DFT results

We ran r2SCAN meta-GGA on a (211)-oriented Ag4 Au4 Pd1 surface in I4/mmm and found that its surface energy σ is 1.14 J m⁻².